First-principles data

AlSb [#216], point defect Mo_i
functional: HSE06 hybrid DFT
nearest-neighbor Mo-Al distance (charge state +2): 2.68 Å
nearest-neighbor Mo-Al distance (charge state +1): 2.63 Å

cubic AlAs, point defect Mo_i
functional: r2SCAN meta-GGA
nearest-neighbor Mo-Al distance (charge state +2): 2.56 Å
nearest-neighbor Mo-Al distance (charge state +1): 2.53 Å
nearest-neighbor Mo-Al distance (charge state 0): 2.52 Å